DFT results

When F on O's site next to Hf on La's site in hexagonal La2O3 [P-3m1] (charge -1, spin 1/2, on the O site with 6 La at a mean 2.73 Å, about C1 symmetry, nucleus: La with 6 O at 2.35 to 2.91 Å and 1 F at 2.76 Å, with the most spin) is calculated with r²SCAN on HSE06 geometries (remark: the cell is far too small for this state; the isotropic part lacks core polarization), the isotropic ¹³⁹La hyperfine coupling a is 47.4 MHz and the axial ¹³⁹La hyperfine coupling b (A∥ = a + 2b) is 8.15 MHz.